Simulation summary

the reaction Rh(MeCp)(chd)* + H* → Rh(chd)* + MeCpH* on Rh(100), MeCpH: 1-methylcyclopentadiene, chd: 1,3-cyclohexadiene by harmonic transition-state theory on optB88-vdW//rev-vdW-DF2 (remark: the same calculation in rev-vdW-DF2 missed its lab check on barriers; the path may rise further; only an estimate, as no saddle converged) => log10 of the backward rate constant in s⁻¹ (300 °C, per site at unit coverages) -6.2